Simulation summary

[rev-vdW-DF2] cyclo[C(CHCH3)CHCHCHCHCH](ads) + O(ads) → cyclo[C(CHCH2)CHCHCHCHCH](ads) + OH(ads) on Ru(0001) (remark: this method missed its lab check): activation barrier with respect to the separately adsorbed reactants = 1.54 eV